DFT results

| Crystal | Space group | System | Functional | Average Au 4f7/2 core-electron binding energy (CEBE) in the core-hole approach [eV] | ΔE_B of Au 4f7/2 (max − min over sites) [eV] |
|---|---|---|---|---|---|
| LaAuBi2 | P4/nmm | element: Au | r2SCAN, with a core hole | 84.34 | 0.00 |
| CdAu3 | I4/mmm | element: Au | r2SCAN, with a core hole | 84.26 | 0.05 |
| Au4K | I4/mmm | element: Au | r2SCAN, with a core hole | 83.47 | 0.00 |